Calculated properties

Crystal & Case & Theory & Remark & Molecular adsorption energy (negative if bound) [eV] \\
\hline
amorphous TiO2 with 4.1 OH per nm² & tricarbonyl(trimethylenemethane)ruthenium adsorbed on a full inhibitor layer of acetic acid (bound by AcOH + OH* → C2H3O2* + H2O; 4.1 per nm²), less one molecule per cell,, 1.46 nm² cell & rev-vdW-DF2//r2SCAN+rVV10 & not checked against measurements; one patch of a glass that a learned potential made & -0.69 \\
bare TiN(100) surface & methoxo(methyl)bis(methylcyclopentadienyl)hafnium adsorbed, 1.16 nm² surface unit cell & rev-vdW-DF2//r2SCAN+rVV10 & not checked against measurements & -1.05 \\
β-Si3N4(0001) surface terminated with 6.0 Si-H and 6.0 NH groups per nm² & (dimethylamino)trimethylsilane adsorbed, 1.50 nm² surface unit cell & rev-vdW-DF2//r2SCAN+rVV10 & not checked against measurements & -0.53 \\
amorphous SiO2 with 4.1 OH per nm² & (tert-butyl)phosphine adsorbed, 1.45 nm² cell & rev-vdW-DF2//r2SCAN+rVV10 & not checked against measurements; one patch of a glass that a learned potential made; the slab has a lower form & -0.81 \\